compound; space group; system; functional; result
Ge2 La5 Sn1; Fmmm, no. 69; V_Sn (q = 0), 32-atom host supercell; SOGGA; density of states within about 0.4 eV of the Fermi level 1.206 states/eV per atom
Co5 Te6; R-3, no. 148; -; DFT (r2SCAN); density of states within about 0.4 eV of the Fermi level 0.705 states/eV per atom
Cu10 Sc1 Zr1; Pmmm, no. 47; -; DFT (PBEsol); density of states within about 0.4 eV of the Fermi level 0.651 states/eV per atom
Cl1 Eu1 O3 Se1; Pnma, no. 62; Ga_Se, site fraction 1/4; DFT (PBEsol); "density of states within about 0.4 eV of the Fermi level 1.129 states/eV per atom; spin polarisation near the Fermi level 96.79 %; net spin moment of the cell 23 μB; largest spin moment on one atom 6.044 μB"
Cu9 Mg2 Sc1; C2/m, no. 12; -; DFT (LDA); density of states within about 0.4 eV of the Fermi level 0.470 states/eV per atom
Ag3 Ga3 Mg1; R-3, no. 148; V_Ag (q = 0), 28-atom host supercell; HSE12s; density of states within about 0.4 eV of the Fermi level 0.237 states/eV per atom
Ru1 Sn2; I4/mcm, no. 140; Zn_Sn, site fraction 1/16; r2SCAN+rVV10; density of states within about 0.4 eV of the Fermi level 0.608 states/eV per atom
Ge1 Zr2; I4/mcm, no. 140; -; DFT (r2SCAN); density of states within about 0.4 eV of the Fermi level 0.516 states/eV per atom
Au1 Zn5; P-62m, no. 189; Al_Zn (next to 3 Au and 9 Zn), 6.67% Al doping; HISS; density of states within about 0.4 eV of the Fermi level 0.175 states/eV per atom
La2 Pt2 Sn1; P2/m, no. 10; -; vdW-DF-cx; density of states within about 0.4 eV of the Fermi level 0.605 states/eV per atom
ordered In0.6Ga0.4Te; C2/m, no. 12; -; DFT (r2SCAN); density of states within about 0.4 eV of the Fermi level 0.401 states/eV per atom
In1 Ru2 Y3; P4/mmm, no. 123; -; hybrid DFT (HSE06); density of states within about 0.4 eV of the Fermi level 0.410 states/eV per atom